{"formula": "Zn4S3Se", "sg": "No. 156", "case": "+2% uniaxial strain parallel to [11-20]", "xc": "GLLB-SC", "calculated band gap [eV]": 2.79}